Calculated properties

Within r2SCAN+U with independent particles and r2SCAN+U's gap, where absorption reaches 1 per μm, Zn₃CoFe₈O₁₆ (zinc cobalt iron oxide) in Cm (gap: own, wavelength: 589, thickness: 50) (remark: 0.61 eV above the gap) is found to have an E(α = 1 μm⁻¹) of 1.91 eV.

Within r2SCAN with independent particles and HSE06's gap, at 589 nm, Sc₂Sr₃Ge₃O₁₂ in Ia3̄d is found to have a birefringence at 589 nm (if below the direct band gap) of 0.000 and a refractive index at 589 nm (for photon energies below the direct gap) of 1.84.

Within HSE06, SrCa3Ti4O12 in Pm is found to have a net magnetic moment μ of 0.00 μ_B/atom.

Within r2SCAN, from the optical spectrum, the Ti-Ta-Mo compound TiTaMo in I4mm is found to have a plasma frequency of the conduction electrons of 5.39 eV.

the Nd-Cd compound NdCd₆ in P4/mmm was studied in r2SCAN, where its density ρ equals 7.89 g/cm3, its formation energy ΔEcp relative to the most competing phases equals 57 meV atom⁻¹ and its Fermi-level density of states equals 0.58 per eV per atom.

Within r2SCAN, Sr₂K₂Si₂O₇ in P3̄1m is found to have a mean atomic volume of 14.9 Å³/atom.

Within r2SCAN, Sc₅Si₃ (scandium silicide) in P6₃/mcm is found to have a net magnetic moment μ of 0.00 μ_B/atom.

cubic zirconia in Fm3̄m was studied in r2SCAN+rVV10, where its maximum M2 (longitudinal acoustic mode) equals 0.96 10⁻¹⁵ s³/kg, its highest value of the Brillouin figure n⁷p²/(ρv) equals 103 10⁻⁹ m² s/kg, its pressure dependence of the mean index of refraction d⟨n⟩/dP equals -0.84 10⁻³ per GPa and its stress-optical constant C_max equals 4.69 per TPa.